DFT results

Formula; Space group; Case; Theory; Result
Hf4CuZn; P4/mcc; neutral Zn-on-Hf antisite, 24-atom cell; DFT (PBEsol); density of states within about 0.4 eV of the Fermi level 1.001 states/eV per atom
ordered Hf₀.₇₅Ti₀.₂₅Se₂; P2/m, #10; isolated sheet, 1 layer; rVV10; electron affinity 5.38 eV